First-principles data

The (100) surface plane of RuYSb2 in P4/nmm (13.0 Å film) was studied in HSE06 (remark: doubtful: it includes the strain energy of another functional's geometry), where its surface energy equals 1.16 J/m2.

NbZr4C5 in I4/mmm was studied in PBEsol, where its density of states within about 0.4 eV of the Fermi level equals 0.227 states/eV per atom.

The V_C[0] defect (next to 4 Hf and 2 Mo) in Mo2Hf2C3 in P-1 (35-atom cell, from the pure elements) was studied in HSE06 (remark: doubtful: it includes the strain energy of another functional's geometry), where its formation energy equals 1.59 eV.

Within LDA+SOC, a neutral Ge interstitial in Sc4InGeC2 in P-6m2 (32-atom cell) is found to have a density of states within about 0.4 eV of the Fermi level of 0.359 states/eV per atom.